According to MACE-MPA-0 (machine-learned potential), ordered Cs0.5Rb0.5ZnBi [P4mm, tetragonal] has a min. optical phonon freq. at Γ (imag. as negative) of 38.45 cm-1. At the PET-OMAD-S (machine-learned potential) level, LaYV2O8 [I-4m2, tetragonal] shows a bulk modulus B of 114 GPa. According to vdW-DF3-opt1, Rb2KPdF6 [I4/m, tetragonal] has an atomic volume of 17.5 A^3/atom. Experiment gives Si0.5Ge0.5 (alloy, amorphous) an optical gap of 1.43 eV (film, hydrogenated a-Si,Ge:H, about 50 at.% Ge, magnetron sputtered, Tauc plot). According to WC, 2H-Si0.5Ge0.5 (shear strain of +2.4% between the [11-20] and [0001] directions) has a theoretical band gap of 0.29 eV.